parallel bilayer of MoS2 with its upper layer shifted 5/12 of the cell's long diagonal from AbA AbA stacking, at +1% biaxial strain, sites lettered from the bottom, anions in capitals, AbA BcB is at 1/3
functional: r2SCAN+rVV10
remark: not checked against measurements
energy relative to AbA BcB stacking: 8.60 meV per unit cell
interlayer separation measured between the facing planes of atoms: 3.152 Å
change in electrostatic potential from the bottom vacuum to the top vacuum: -37.0 mV

bilayer of H-WSTe (S-W-Te from the bottom) on WSe2 midway between AbA BcB and AbA CaC stacking, stacking notation starts at the bottom, capitals mark anions, common in-plane lattice imposed on the layers
functional: r2SCAN+rVV10
remark: not checked against measurements
energy relative to AbA BcB stacking: 18.98 meV per unit cell
interlayer separation measured between the facing planes of atoms: 3.255 Å
change in electrostatic potential from the bottom vacuum to the top vacuum: 1407.6 mV

parallel bilayer of H-MoTe2 midway between AbA BcB and AbA CaC stacking, ε_biaxial = -2%, registry given bottom first, anions in caps
functional: LDA
remark: not checked against measurements
energy relative to AbA BcB stacking: 23.00 meV per unit cell
interlayer separation measured between the facing planes of atoms: 3.567 Å

bilayer of MoSSe (S-Mo-Se from the bottom) on MoSSe (Se-Mo-S from the bottom) midway between AbA BcB and AbA CaC stacking, stacking written from the bottom layer up, anion sites capitalized
functional: rev-vdW-DF2
remark: not checked against measurements; sensitive to the choice of valence shells
energy relative to AbA BcB stacking: 17.74 meV per unit cell
interlayer separation measured between the facing planes of atoms: 3.094 Å

a bilayer of MoSSe (Se-Mo-S from the bottom) on WSe2 midway between AbA BcB and AbA CaC stacking, sites lettered from the bottom, anions in capitals, strained to a common lattice
functional: LDA
remark: not checked against measurements
energy relative to AbA BcB stacking: 18.40 meV per unit cell
interlayer separation measured between the facing planes of atoms: 3.232 Å
change in electrostatic potential from the bottom vacuum to the top vacuum: -746.7 mV

bilayer of WSSe (S-W-Se from the bottom) on WSe2 in AbA AbA stacking, stacking notation starts at the bottom, capitals mark anions, common in-plane lattice imposed on the layers
functional: HSE06-D3(BJ) on r2SCAN+rVV10 geometries
remark: not checked against measurements; sensitive to the layer spacing, which this method didn't relax
energy relative to AbA BcB stacking: 142.22 meV per unit cell

bilayer of H-MoSTe (S-Mo-Te from the bottom) on WSe2 midway between AbA BcB and AbA CaC stacking, stacking notation starts at the bottom, capitals mark anions, common in-plane lattice imposed on the layers
functional: rev-vdW-DF2
remark: not checked against measurements; sensitive to the choice of valence shells
energy relative to AbA BcB stacking: 23.68 meV per unit cell
interlayer separation measured between the facing planes of atoms: 3.154 Å

a parallel bilayer of WSe2 in AbA AbA stacking, at -1% biaxial strain, sites lettered from the bottom, anions in capitals
functional: HSE06-D3(BJ) on r2SCAN+rVV10 geometries
remark: not checked against measurements; sensitive to the layer spacing, which this method didn't relax
energy relative to AbA BcB stacking: 134.73 meV per unit cell

2L MoSe2 (R-type, midpoint of the AbA BcB → AbA CaC path), ε_biaxial = +1%, registry given bottom first, anions in caps
functional: LDA
remark: not checked against measurements
energy relative to AbA BcB stacking: 21.60 meV per unit cell
interlayer separation measured between the facing planes of atoms: 3.164 Å

bilayer of MoSSe (S-Mo-Se from the bottom) on MoSe2 with its upper layer shifted 5/6 of the cell's long diagonal from AbA AbA stacking, sites lettered from the bottom, anions in capitals, strained to a common lattice, AbA BcB is at 1/3
functional: r2SCAN+rVV10
remark: not checked against measurements
energy relative to AbA BcB stacking: 49.58 meV per unit cell
interlayer separation measured between the facing planes of atoms: 3.523 Å
change in electrostatic potential from the bottom vacuum to the top vacuum: 671.4 mV

a bilayer of WSSe (S-W-Se from the bottom) on MoSSe (Se-Mo-S from the bottom) in AbA CaC stacking, sites lettered from the bottom, anions in capitals, strained to a common lattice
functional: HSE06-D3(BJ) on r2SCAN+rVV10 geometries
remark: not checked against measurements; sensitive to the layer spacing, which this method didn't relax
energy relative to AbA BcB stacking: -1.67 meV per unit cell